DFT results

tungstenite (WS2) (P6_3/mmc), Ta(W)–N(S), 2H polytype, lattice fixed to experiment, defect charge 0, point group Cs
functional: RPBE
⟨d(N–W)⟩ over 2 W neighbors of the defect N: 2.005 Å